DFT results

Crystal  Space group  System  Theory  Result
orthorhombic NbWMo  #42  -  DFT (r2SCAN)  niobium electric field gradient (Vzz) 3.96 ×10²¹ V/m²; EFG asymmetry parameter η at the Nb site 0.41; unsigned quadrupole coupling constant (QCC) of Nb 30.6 MHz; frequency of the uppermost Nb NQR line 5.03 MHz; tungsten electric field gradient (Vzz) -5.34 ×10²¹ V/m²; EFG asymmetry parameter η at the W site 0.54
6R-CaGe2  R-3m  -  DFT (r2SCAN)  αs (opaque sample) 56 %; visible transmittance T_vis at a film thickness of 10 nm 21 %; hyperbolic window width 0.00 eV; mean imaginary dielectric constant ε₂ due to interband transitions at wavelengths of 800 to 2500 nm 3.9
YCd3  Fm-3m  -  DFT (r2SCAN)  occupation n_4d per Y atom 3.0; DOS-weighted average of E − EF over occupied Y 4d states -2.12 eV; occupation n_4d per Cd atom 9.9; DOS-weighted average of E − EF over occupied Cd 4d states -9.45 eV
CaLa5Zn4  P4/mmm  -  DFT (r2SCAN)  N_3d(EF) of Ca in states/(eV·Ca atom) 0.35; N_5d(EF) of La in states/(eV·La atom) 1.31; N_4f(EF) of La in states/(eV·La atom) 0.11; N_3d(EF) of Zn in states/(eV·Zn atom) 0.018
tetragonal Rh2PdZn4  #139  -  DFT (r2SCAN)  avg. Bader vol. (Rh) 17.9 Å^3; avg. Bader vol. (Pd) 17.1 Å^3; avg. Bader vol. (Zn) 12.8 Å^3
orthorhombic In(SH)S  #31  -  DFT (r2SCAN)  bulk/shear modulus ratio 2.19; speed of sound (longitudinal) 4.57 km s⁻¹; transverse acoustic velocity 2.43 km s⁻¹; mean sound velocity vm 2.72 km s⁻¹; Debye characteristic temperature 306 K; minimum lattice contribution to the thermal conductivity 0.75 W m-1 K-1
monoclinic P11H3  #8  -  r2SCAN+rVV10  effective mass of electrons along the crystallographic b axis 0.34 m₀; electron m* at 3° relative to the a axis 0.98 m₀; conduction-band effective mass at 3° from the normal to the (001) plane 2.6 m₀
BiBO3  P21/c  -  r2SCAN shifted to the HSE06 gap with spin–orbit coupling  index of refraction at 53° to the a-axis for a wavelength of 589 nm 2.09; refractive index nb at 589 nm 2.13; n(589 nm) at 34° from c 2.18
Ca3Zr2SnN6  C2/m  119Sn Mössbauer spectrum  DFT (r2SCAN)  δ(Sn) relative to CaSnO3 or SnO2 0.68 mm/s; quadrupole splitting (QS) at the Sn site 0.06 mm/s; tin electric field gradient (Vzz) -0.72 ×10²¹ V/m²; EFG asymmetry parameter η at the Sn site 0.31
trigonal CrPaOsO6  #163  -  r2SCAN+U  occupation n_5d per Os atom 5.6; occupied Os 5d band centre relative to the VBM -3.87 eV; occupation n_2p per O atom 4.8; occupied O 2p band centre relative to the VBM -4.82 eV
monoclinic CaH3SBr3  #8  -  r2SCAN+rVV10  formation energy -1.01 eV/atom
orthorhombic CaPt2Si4  #62  -  DFT (r2SCAN)  Re(ε) at 633 nm 12; ε″(633 nm) 20
trigonal Ba3LaFe2O9  #164  -  r2SCAN+U  electronic DOS at the Fermi energy 0.17 per eV per atom
Ag2SnF6  P42/mnm  119Sn Mössbauer spectrum  DFT (r2SCAN)  δ(Sn) relative to CaSnO3 or SnO2 -0.22 mm/s; quadrupole splitting (QS) at the Sn site -0.19 mm/s; tin electric field gradient (Vzz) 2.32 ×10²¹ V/m²; EFG asymmetry parameter η at the Sn site 0.24
monoclinic SrAg2CuF6  #14  -  DFT (r2SCAN)  bulk/shear modulus ratio 4.06; speed of sound (longitudinal) 4.01 km s⁻¹; transverse acoustic velocity 1.73 km s⁻¹; mean sound velocity vm 1.95 km s⁻¹; Debye characteristic temperature 237 K; minimum lattice contribution to the thermal conductivity 0.69 W m-1 K-1
Nb3InSn  P21/m  119Sn Mössbauer spectrum  DFT (r2SCAN)  δ(Sn) relative to CaSnO3 or SnO2 1.66 mm/s; quadrupole splitting (QS) at the Sn site 1.20 mm/s; tin electric field gradient (Vzz) -12.7 ×10²¹ V/m²; EFG asymmetry parameter η at the Sn site 0.94